formula & system & theory & remark & shortest Re-Re distance within the cluster [Å] & shortest distance to a surface Pt atom [Å] & net Bader charge on the cluster [e] & net Hirshfeld spin moment on the cluster [μB] & adhesion energy against the free cluster frozen in this shape (positive if bound) [eV] \\
\hline
Re6/Pt(111) & minimum-energy piled-up or vertical arrangement & r2SCAN+rVV10 & the program warned about an electronic state & 2.33 & 2.55 & 2.09 & 1.8 & 18.16 \\